When Y7O6F9 in C2 is calculated with r2SCAN, the electron density of states mass is 1.6 m_e, the effective density of conduction states at 300 K is 5.3e+19 per cm³, the distance to the next conduction band is 0.00 eV, the hole mass is 2.2 m_e, the hole density of states mass is 3.6 m_e and the effective density of valence states at 300 K is 1.7e+20 per cm³.
When Sc4V2O9 in P-3c1 is calculated with r²SCAN+U, the electron density of states mass is 6.6 m_e, the effective density of conduction states at 300 K is 4.3e+20 per cm³, the distance to the next conduction band of its spin is 0.00 eV, the hole mass is 38 m_e, the hole density of states mass is 17 m_e and the effective density of valence states at 300 K is 1.7e+21 per cm³.